DFT results

[r2SCAN on r2SCAN+rVV10 geometries] (0001) face of ruthenium with 25% of its hcp hollows filled by oxygen in a 2×2 superstructure, Cl atom (in ClMoO2; bonded to Mo) of reacted MoO2Cl2 (split into ClMoO2 (on O and Ru) and Cl (on Ru)), surface coverage 0.99 nm⁻² (remark: other products may be lower): ground-state q_Bader(Cl) = -0.48 e, Bader charge of Cl with the core hole (hole charge included) = 0.04 e, increase in the adsorbate's Bader electron population with the core hole (an overestimate of the charge transfer) = 0.79
[r2SCAN on r2SCAN+rVV10 geometries] amorphous InGaZnO4 with 6.9 OH per nm², Cl atom (in AlClHO; bonded to Al) of the adsorbed product of the step O-AlCl2* + H2O → O-AlCl(OH)* + HCl (earlier: AlCl3 monomer binds at O-H and loses Cl as HCl), coverage 0.86 per nm² (remark: one small patch, and a learned potential made the glass; the surface is metastable, as it has a lower form; the product may have lower forms): ground-state q_Bader(Cl) = -0.83 e, Bader charge of Cl with the core hole (hole charge included) = 0.04 e, increase in the adsorbate's Bader electron population with the core hole (an overestimate of the charge transfer) = 0.14
[r2SCAN on r2SCAN+rVV10 geometries] a-Al2O3 functionalized with OH at 7.2 groups/nm², Cl atom (bonded to In; Cl-In 2.36 Å) of intact adsorbed InCl3, surface coverage 0.90 nm⁻² (remark: one small patch, and a learned potential made the glass; the surface is metastable, as it has a lower form; a bond of the surface opens): ground-state q_Bader(Cl) = -0.60 e, Bader charge of Cl with the core hole (hole charge included) = 0.10 e, increase in the adsorbate's Bader electron population with the core hole (an overestimate of the charge transfer) = 0.16
[r2SCAN on r2SCAN+rVV10 geometries] amorphous HfO2 with 6.7 OH per nm², Cl atom (bonded to Ta, and to Hf of the surface) of intact adsorbed TaCl5, coverage 0.84 per nm² (remark: one small patch, and a learned potential made the glass; a bond of the surface opens): ground-state q_Bader(Cl) = -0.66 e, Bader charge of Cl with the core hole (hole charge included) = 0.03 e, increase in the adsorbate's Bader electron population with the core hole (an overestimate of the charge transfer) = 0.15
[r2SCAN on r2SCAN+rVV10 geometries] low-cristobalite SiO2 (101) facet terminated by single silanols at 4.9/nm², Cl atom (in Cl4H2NSi2; bonded to Si; Cl-Si 2.03 Å; one of 3 alike) of the adsorbed product of the step O-Si(SiCl3)Cl2* + NH3 → O-Si(SiCl3)Cl(NH2)* + HCl (earlier: Si2Cl6 binds at O-H and loses Cl as HCl; SiCl3 = trichlorosilyl), surface coverage 0.61 nm⁻² (remark: the product may have lower forms): ground-state q_Bader(Cl) = -0.73 e, Bader charge of Cl with the core hole (hole charge included) = 0.03 e, increase in the adsorbate's Bader electron population with the core hole (an overestimate of the charge transfer) = 0.07, initial-state Cl 2p3/2 CLS range over like atoms (max − min) = 0.09 eV
[r2SCAN on r2SCAN+rVV10 geometries] bare, unpassivated (110) NiAl, Cl atom (bonded to Al, and to Al of the surface; one of 2 alike) of intact adsorbed AlCl3, surface coverage 1.08 nm⁻²: ground-state q_Bader(Cl) = -0.85 e, Bader charge of Cl with the core hole (hole charge included) = -0.13 e, increase in the adsorbate's Bader electron population with the core hole (an overestimate of the charge transfer) = 0.42
[r2SCAN on r2SCAN+rVV10 geometries] (OH + H)/Si(100)-(2×1) (one pair per dimer, all OH on one side of the row), Cl atom (in Cl2Hf; bonded to Hf; one of 2 alike) of the adsorbed product of the step O-H* + O-HfCl3* → (O)2HfCl2* + HCl (earlier: HfCl4 binds at O-H and loses Cl as HCl), surface coverage 0.85 nm⁻² (remark: the product may have lower forms): ground-state q_Bader(Cl) = -0.62 e, Bader charge of Cl with the core hole (hole charge included) = 0.11 e, increase in the adsorbate's Bader electron population with the core hole (an overestimate of the charge transfer) = 0.24
[r2SCAN on r2SCAN+rVV10 geometries] adsorbate-free Ir (111) facet, Cl atom (bonded to Mo, and to Ir of the surface; Cl-Mo 2.82 Å, Cl-surface Ir 2.36 Å) of intact adsorbed MoOCl4, surface coverage 0.98 nm⁻² (remark: partly dissociated, with a bond stretched by over 18%; at best metastable, as a reacted form is lower): ground-state q_Bader(Cl) = -0.45 e, Bader charge of Cl with the core hole (hole charge included) = 0.01 e, increase in the adsorbate's Bader electron population with the core hole (an overestimate of the charge transfer) = 0.68